First-principles data

Formula, Symmetry, Functional, Energy of formation [eV per atom]
ordered GaP0.8As0.2, "R3m, rhombohedral", GGA-PBEsol, -0.38
Tl2Te5, I4/m, PET-OMat-S+D3(BJ) (machine-learned potential), -0.02